Computed values

| formula | symmetry | method | result |
|---|---|---|---|
| Mn(NO3)2 | Pa-3 | r²SCAN+U shifted to the HSE06 gap | refractive index at long wavelengths 1.66; electronic permittivity 2.76; refractive index at 589 nm 1.69; Abbe number 35; onset of direct absorption at 1 per μm 4.68 eV; calculated onset above band gap 0.25 eV |
| triclinic C28H16Cd2N4O8 | P-1, No. 2 | r²SCAN+rVV10 shifted to the HSE06 gap | refractive index at long wavelengths 1.85; electronic permittivity 3.43; refractive index at 589 nm 1.92; birefringence at long wavelengths 0.463; birefringence at 589 nm 0.558; Abbe number 15 |
| monoclinic Cl1 H1 Se1 Tl2 | P21/m, No. 11 | r²SCAN+rVV10 shifted to the HSE06 gap | refractive index at long wavelengths 2.49; electronic permittivity 6.20; refractive index at 589 nm 2.82; birefringence at long wavelengths 0.189; birefringence at 589 nm 0.363; onset of direct absorption at 1 per μm 2.18 eV |
| monoclinic O8 Sr1 Ti1 V2 | C2/m, No. 12 | r²SCAN shifted to the HSE06 gap | refractive index at long wavelengths 2.06; electronic permittivity 4.23; refractive index at 589 nm 2.13; birefringence at long wavelengths 0.036; birefringence at 589 nm 0.031; Abbe number 19 |